Simulation summary

formula	system	functional	remark	ruthenium 3d5/2 core-electron binding energy shift (ΔCEBE) from the same level in the substrate [eV]
clean (110) surface of RuAl	surface Ru atom (bonded to 6 Al and 4 Ru, and to 2 C and Co of the adsorbate; 0.3 Å above the adsorbate-free surface's top heavy atom; one of 2 alike) beside intact adsorbed CoCp2, adsorbate coverage of 1.00 per nm²	RPBE ΔSCF on r²SCAN+rVV10 geometries	its lab check passed, but had no case like this; partly dissociated, with a bond stretched by over 18%; at best metastable, as a reacted form is lower	0.43